{"compound": "fcc iridium", "system": "diffusion of iridium-site silicon via iridium vacancies, path: the lowest for long-range travel", "method": "DFT (PBEsol)", "diffusion energy barrier [eV]": 1.85}
{"compound": "single W atom on S-deficient freestanding monolayer 1T-TiS2, one S atom removed from the top surface", "method": "rev-vdW-DF2 on r²SCAN+rVV10 geometries", "remark": "the same calculation in r2SCAN+rVV10 missed its lab check", "binding strength at the deepest site, measured from the isolated atom (positive if bound) [eV]": 7.11, "energy relative to an adatom on the pristine sheet at its deepest site [eV]": -0.98}
{"compound": "Si(111) capped by a monolayer of H, one on each topmost Si", "system": "etch step H(g) → H (on the site's own Si), with the surface's Si-Si (the named bond) parted, which frees SiH2(OH)2 (the first reaction of H• near the Si-Si back bond of (*Si)SiH(OH)2), 1.15 nm² surface cell", "method": "r²SCAN+rVV10", "remark": "its electronic state is in doubt", "zero-point energy correction to the reaction energy, from separated reactants to product [eV]": 0.21}
{"compound": "Ce-doped tetragonal ZrO2 (P42/nmc) with 3.12% of the cation sites substituted", "system": "fully relaxed, single Zr31CeO64 SQS", "method": "r²SCAN+rVV10", "remark": "not checked against measurements", "bulk modulus K (VRH) [GPa]": 194, "G_VRH [GPa]": 78}
{"compound": "gaseous Ni(PF3)4", "system": "name: tetrakis(trifluorophosphine)nickel", "method": "binary-encounter-Bethe (BEB) theory on Hartree-Fock orbitals with an ωB97M-V threshold", "remark": "not checked against measurements; its ionization threshold is unsure; Hartree-Fock's electronic state may differ from DFT's", "electron-impact total ionization cross section (TICS) at 70 eV [Å²]": 19.8, "electron-impact total ionization cross section (TICS) at 100 eV [Å²]": 21.8, "electron-impact total ionization cross section (TICS) at 200 eV [Å²]": 20.8, "electron-impact total ionization cross section (TICS) at 500 eV [Å²]": 14.2, "electron-impact total ionization cross section (TICS) at 1000 eV [Å²]": 9.19}
{"compound": "isolated Cl⁰–Ge⁰ atom pair", "system": "lowest electronic state identified", "method": "scalar-relativistic r²SCAN", "HOMO eigenvalue at an interatomic distance of 1.8 Å [eV]": -3.68, "HOMO eigenvalue at an interatomic distance of 2 Å [eV]": -4.10}
{"compound": "AlN(10-10), with one F on each top Al and one H on each top N, after adsorbing 2.2 HF per nm²", "system": "removal of one surface atom as AlF3(g), 0.93 nm² surface cell", "method": "HSE06//r²SCAN+rVV10", "remark": "not checked against measurements; a rebuilt layer, which a real surface needn't reach; an upper bound", "ΔE_rem (minimum over sites found, any ligands supplied by the surface) [eV]": 4.22}
{"compound": "amorphous Al2O3 surface at a coverage of 7.2 OH per nm²", "system": "surface O atom (bonded to 2 H and Al; donating an H bond to O; level with the adsorbate-free surface's top heavy atom) beside reacted HCOOH (split into CHO2 (on Al) and H (on O)), surface coverage 0.90 nm⁻²", "method": "PBEsol ΔSCF on r²SCAN+rVV10 geometries", "remark": "one small patch, and a learned potential made the glass; the surface is metastable, as it has a lower form; other products may be lower", "binding energy Eb of the oxygen 1s level with respect to the vacuum level of the surface without adsorbates (calibrated to one measured line) [eV]": 539.49, "O 1s core-level shift with respect to the substrate line [eV]": 3.45}
{"compound": "Cu (copper)", "space_group": "Fm-3m, no. 225", "system": "substitutional Ru-Cl pair (both on Cu sites), supercell with 108 lattice sites", "method": "r2SCAN meta-GGA", "d(Ru–Cl) in the lowest-energy structure found [Å]": 4.49}
{"compound": "an isolated pair of neutral As and Sr atoms", "system": "lowest electronic state found, relative to the separate atoms", "method": "scalar-relativistic LDA", "remark": "not checked against measurements", "interaction energy at a separation of 2.2 Å [eV]": -0.685, "interaction energy at a separation of 2.4 Å [eV]": -1.461}
{"compound": "low-density non-crystalline InGaZnO4 (mass density 4.75 g/cm³)", "system": "Zn atom (bonded to 4 O at 1.95 to 2.00 Å), pristine, quenched model 5", "method": "LAK on r²SCAN geometries", "remark": "such values missed their lab check; a learned potential made the glass", "electric quadrupole interaction constant C_Q(⁶⁷Zn) [MHz]": 19.2}
{"compound": "reactant complex of the gas-phase abstraction Ru(CH2CHCHCH2)(PhEt) + H → Ru(cyclo[C(CH2CH2)CHCHCHCHCH])(CH2CHCHCH2) + H2", "system": "doublet; PhEt: ethylbenzene", "method": "ωB97X-D3(BJ)", "d(C–H) for the bond broken by the reaction [Å]": 1.10, "MBO(C–H) for the bond broken during the reaction": 0.97, "interatomic distance for the H-H bond made in the reaction [Å]": 2.72, "MBO(H–H) for the bond made in the reaction": 0.00}
{"compound": "Ga2O3 with an amorphous structure", "system": "Ga atom (with a share of the trapped electrons; neighbours O at 1.84, 1.89 and 1.93 Å; nearest metal Ga at 2.49 Å; 1.61 Å from the defect) at an O vacancy (charge 0; the missing O was bonded to 3 Ga; nearest metals Ga at 1.6 Å, Ga at 1.6 Å, Ga at 3.0 Å, Ga at 3.1 Å and Ga at 3.8 Å)", "method": "HSE06 ΔSCF on r²SCAN geometries", "remark": "not checked against measurements; a learned potential made the glass", "Ga 2p chemical shift in binding energy, referenced to the average of all Ga sites in the defect-free film [eV]": -0.41}
{"compound": "amorphous phase of In-Ga-Zn-O with 1:4:1 cation stoichiometry", "system": "O atom (bonded to 1 In and 2 Ga; 2.62 Å from the defect) at interstitial H (charge +1; as a hydroxyl; nearest metals Ga at 2.4 Å, Ga at 2.5 Å, Ga at 2.6 Å, Ga at 2.6 Å and In at 2.7 Å)", "method": "HSE06 on r²SCAN geometries", "remark": "such values missed their lab check; a learned potential made the glass", "oxygen-17 quadrupolar coupling C_Q [MHz]": 5.33}
{"compound": "gas-phase dissociative electron attachment e⁻ + NiMe2 → NiMe⁻ + CH3", "method": "PBE0-D3(BJ)//ωB97X-D3(BJ)", "remark": "not checked against measurements; a ground state's spin is unsure", "thermochemical reaction threshold ΔE(0 K) [eV]": 1.38}
{"compound": "reaction Mo(N(CH3)2)4* → Mo(CH3NCH2)(N(CH3)2)3* + H* on Mo(110) precovered with 1.7 N(CH3)2 per nm²", "system": "surface cell area 1.75 nm²", "method": "harmonic transition-state theory on r²SCAN+rVV10//rev-vdW-DF2", "remark": "the same calculation in rev-vdW-DF2 missed its lab check on clean surfaces' barriers; may be too fast, as any rise to the separated fragments isn't counted", "log10(k1/s⁻¹), forward step, T = 200 °C": 9.8, "log10(k1/s⁻¹), forward step, T = 300 °C": 10.2, "log10(k1/s⁻¹), forward step, T = 400 °C": 10.6, "log10 of the probability of reaction per impinging gas molecule at 300 °C, provided the layer does not block it": 0.0}
{"compound": "amorphous Si3N4, surface groups: 4.3 NH2/nm² + 4.3 NH/nm²", "system": "reaction N-H* + HfCp(NMe2)3 → N-Hf(C5H5)(NMe2)2* + HNMe2 (HfCp(NMe2)3 = (cyclopentadienyl)tris(dimethylamido)hafnium) at a full inhibitor layer of 1,2,4-triazole (bound by triazole + NH2* → C2H2N3* + NH3; 3.4 per nm²), surface cell area 1.16 nm², p = 10 Pa", "method": "transition-state theory on HSE06-D3(BJ)//r²SCAN+rVV10", "remark": "not checked against measurements; an unconfirmed saddle; its edge-sharing tetrahedra may be unusually reactive; one patch of a glass that a learned potential made; the separated products may be too high; the slab has a lower form; with estimated vibrations", "log10(r_net / s⁻¹) per site at 150 °C, competing reactions neglected": -2.4, "log10(r_net / s⁻¹) per site at 250 °C, competing reactions neglected": -2.7, "log10(r_net / s⁻¹) per site at 350 °C, competing reactions neglected": -2.9}
{"compound": "gas-phase dissociation SeMe(NCO) → SeMe + NCO", "method": "CCSD(T)//ωB97X-D3(BJ)", "remark": "not checked against measurements", "bond dissociation energy (BDE) at 0 K [eV]": 2.62}
{"compound": "the gas-phase reaction Rh(thd)(cod) + H2 → RhH(cod) + Hthd", "system": "cod: 1,5-cyclooctadiene, thd: 2,2,6,6-tetramethyl-3,5-heptanedionato", "method": "PBE0-D3(BJ)", "remark": "not checked against measurements; the saddle lies below the separated products; oxidative addition wasn't searched", "enthalpy of activation, ΔH‡, at T = 298 K for a single step, with separated reactants as the zero of enthalpy [kJ/mol]": 99.0, "ΔS^‡ of the elementary step at 298 K and 1 bar, vs. separated reactants [J/(mol K)]": -108}
{"compound": "the reaction cyclo[CH2CH2CH2CH2CH2]* → cyclo[CH2CH2CH2CH2CH]* + H* on Si-terminated Mo3Si(110)", "method": "rev-vdW-DF2", "remark": "the barrier may be too low, as DFT didn't follow the whole path", "r(C···H) of the scissile bond in the transition structure [Å]": 1.80, "imaginary frequency of the transition state (magnitude, rigid slab) [cm-1]": 46, "net charge on the adsorbate at the saddle point (Bader partitioning) [e]": -0.69, "zero-point energy correction to the forward activation energy [eV]": -0.11}
{"compound": "isolated neutral Ta–Ta diatomic system", "system": "lowest state found, E(AB) − E(A) − E(B)", "method": "scalar-relativistic LDA", "remark": "not checked against measurements", "interaction energy at a separation of 0.9 Å [eV]": 428.9, "interaction energy at a separation of 1 Å [eV]": 250.4}
{"compound": "the reaction RuF5* + SiH3* → RuF4* + SiH3F* on Ru/Si-terminated CsCl-type RuSi(110)", "method": "rev-vdW-DF2", "remark": "this method puts whole depositions too far uphill", "ΔrE for separately adsorbed species [eV]": -1.38}
{"compound": "gaseous triethylamine (NEt3)", "system": "N atom (bonded to 3 C), isolated molecule", "method": "r²SCAN+rVV10", "length of the N–C bond [Å]": 1.46}
{"compound": "SiCl2F2 on Ni-terminated δ-Ni2Si(100), axes b < a < c", "method": "rev-vdW-DF2", "remark": "this method missed its lab check", "adsorption energy (negative values indicate binding) [eV]": -0.75, "formation energy ΔEf with respect to gaseous HF, SiH4, HCl and H2 [eV]": -4.88}